ZrIn2 (space group I41/amd) / r²SCAN / absorptive part of the interband relative permittivity at 3 eV 18 / absorptive part of the interband relative permittivity at 5 eV 12